Q: What does GGA-PBEsol give for the indium aluminum antimonide In3AlSb4 (P-43m) (remark: doubtful: the gap is so narrow that the bands may be crossed or inverted)?
A: The calculated band gap E_g is 0.10 eV.